underdense amorphous InGaZnO<sub>4</sub> of density 4.75 g/cm³, O atom (bonded to 2 In and 1 Ga; 3.41 Å from the defect) at interstitial H (charge -1; as a hydroxyl; nearest metals In at 2.7 Å, In at 2.8 Å, In at 2.8 Å, Ga at 2.8 Å and Ga at 2.9 Å) / HSE06 on r2SCAN geometries (remark: such values missed their lab check; a learned potential made the glass; it may ionize in a larger cell; metals trap two of the electrons, and in HSE06 such forms are almost never as stable as charge +1; includes a lasting rearrangement of the glass; the sign means little, as η is near 1) / nuclear quadrupole coupling constant C_Q of ¹⁷O: 4.29 MHz